Formula & Case & Method & In Hirshfeld charge [e] & Hirshfeld charge q(Cl) per atom [e] & Hirshfeld partial charge on the hexafluoroacetylacetonate ligand [e] & Hirshfeld N$_{α}$ − N$_{β}$ for the In atom & Hirshfeld spin population ρ$_{spin}$ of each Cl & Hirshfeld spin population on the hfac ligand \\
\hline
gaseous InCl2(hfac)⁺ & doublet, cation of: dichloro(hexafluoroacetylacetonato)indium & ωB97X-D3(BJ) & 0.74 & -0.13 & 0.53 & 0.01 & 0.00 & 0.99 \\